formula  case  method  remark  overall reaction energy per removed atom [eV]
GaF3(01-12) at its fivefold site  reaction Ga* + 3 F* + Htfac(g) → Ga vacancy + GaF2(tfac)(g) + HF(g) (tfac = trifluoroacetylacetonate) at a top Ga atom (originally bonded to 5 F), 2.01 nm² cell  ωB97M-V//r2SCAN+rVV10  r2SCAN+rVV10 missed its lab check on which materials etch  3.59
m-ZrO2(-111), clean surface  reaction Zr* + 4 CH3OH(g) → Zr vacancy holding 4 H + Zr(OCH3)4(g) at a top Zr atom (originally bonded to 6 O), 1.33 nm² surface cell  rev-vdW-DF2//r2SCAN+rVV10  r2SCAN+rVV10 missed its lab check on which materials etch  -0.61